Computed values

Q: What does rev-vdW-DF2 give for SiHF2_ads on iridium (111) (remark: this method missed its lab check)?
A: The formation energy taking HF(g), SiH4(g) and H2(g) as reference states is -3.74 eV.

Task: estimate the r2SCAN meta-GGA result for a missing-atom defect in the (111) surface of a bcc Mo crystal (unreconstructed) (remark: not checked against measurements; this ideal face wouldn't be stable in equilibrium).
Answer: E_f (relative to bulk) 0.66 eV